Q: What does r2SCAN+rVV10 give for monoclinic Zr8C3N5 (No. 12) (C2/m ordered phase, 54% dissimilar pairs)?
A: The ΔHf is -1.72 eV/atom.

Q: What does r2SCAN give for tetragonal ZnIn2Se4 (zinc indium selenide) (No. 82) (+0.75% isotropic strain within the (001) plane)?
A: The strain perpendicular to the (001) plane is -0.771 %.

Q: What does revTPSS give for orthorhombic CoPdPAs (No. 25)?
A: The DOS within ~0.2 eV of EF is 0.517 states/eV per atom.

Q: What does PBE give for monoclinic HfNb2O6 (No. 5) (cell parameters taken from HfTi2O6)?
A: The DOS within ~0.2 eV of EF is 0.621 states/eV per atom.